Within DFT-r2SCAN, Hf$_{2}$Fe$_{5}$GaB$_{2}$ (hafnium iron gallium boride) (Pbam) is found to have a formation energy of -0.29 eV per atom. Hf$_{3}$Ni$_{5}$ intermetallic (Cmcm) was studied in DFT-r2SCAN, where its electrons per atom (filled shells, Hf 5d) equals 3.1, its band centre from the Fermi level (filled shells, Hf 5d) equals -2.75 eV, its electrons per atom (filled shells, Ni 3d) equals 8.8 and its band centre from the Fermi level (filled shells, Ni 3d) equals -2.36 eV. Within DFT-r2SCAN, LaPtIn5 (P4/mmm) is found to have a formation energy of -0.61 eV per atom. Sn4TeS3 (Pm) was studied in DFT-HSE06, where its calculated band gap equals 0.73 eV. Within DFT-r2SCAN, Mg$_{2}$Ag$_{5}$Ga$_{4}$ intermetallic (P-1) is found to have a mean Bader charge (Mg) of 1.57 e, a mean Bader charge (Ag) of -0.43 e and a mean Bader charge (Ga) of -0.25 e. Ca$_{2}$Au$_{17}$ intermetallic (R-3m) was studied in DFT-r2SCAN, where its states at the Fermi level per eV per atom of its element (Ca 3d) equals 0.17 and its states at the Fermi level per eV per atom of its element (Au 5d) equals 0.066. Within r2SCAN shifted to the HSE06 gap, Pr2TmCuS5 (Cmc21) is found to have a refractive index at long wavelengths of 2.85, an electronic permittivity of 8.13, a refractive index at 589 nm of 2.73, a birefringence at long wavelengths of 0.084, a birefringence at 589 nm of 0.326 and an onset of direct absorption at 1 per μm of 1.35 eV. MnRhTe$_{4}$ (manganese rhodium telluride) (P2/m) was studied in r2SCAN+rVV10, where its states at the Fermi level equals 0.35 per eV per atom. Within DFT-HSE06, BaYMnTe$_{4}$ (barium yttrium manganese telluride) (P2$_{1}$/m) is found to have a calculated band gap of 0.58 eV. Within r2SCAN+U, Ti$_{3}$V$_{2}$O$_{9}$ (titanium vanadium oxide) (C2/c) is found to have a net magnetic moment of 0.00 μB per atom. Within DFT-r2SCAN, VNiAl intermetallic (Cmcm) is found to have a field gradient Vzz (V) of -2.97 ×10²¹ V/m², a field gradient's asymmetry (V) of 0.37, a quadrupole coupling size (V) of 3.74 MHz, a highest NQR line (V) of 0.790 MHz, a field gradient Vzz (Ni) of 2.08 ×10²¹ V/m² and a field gradient's asymmetry (Ni) of 0.53. SrTi2F10 (C2/c) was studied in DFT-r2SCAN, where its field gradient Vzz (Sr) equals -2.13 ×10²¹ V/m², its field gradient's asymmetry (Sr) equals 0.34, its quadrupole coupling size (Sr) equals 15.7 MHz, its highest NQR line (Sr) equals 2.60 MHz, its field gradient Vzz (Ti) equals -2.61 ×10²¹ V/m² and its field gradient's asymmetry (Ti) equals 0.95. Within r2SCAN+rVV10, CuZr4Te8 (F-43m) is found to have a reflectance (450 nm) of 25 %, a reflectance (550 nm) of 32 %, a reflectance (633 nm) of 39 % and a reflectance (650 nm) of 42 %. Ir$_{8}$PdZnB$_{6}$ (iridium palladium zinc boride) (Pmmm) was studied in DFT-r2SCAN, where its mean Bader charge (Ir) equals -0.30 e, its mean Bader charge (Pd) equals 0.03 e, its mean Bader charge (Zn) equals 0.62 e and its mean Bader charge (B) equals 0.29 e. Within DFT-r2SCAN, RhPdCuIn intermetallic (F-43m) is found to have a mean Bader charge (Rh) of -0.49 e, a mean Bader charge (Pd) of -0.44 e, a mean Bader charge (Cu) of 0.18 e and a mean Bader charge (In) of 0.74 e. Er$_{10}$Ru$_{10}$C$_{19}$ (erbium ruthenium carbide) (Cm) was studied in DFT-r2SCAN, where its volume equals 12.5 Å³ per atom.